[DFT (r2SCAN)] Zr2BN [Cmcm]: total magnetic moment per atom = 0.0 μB/atom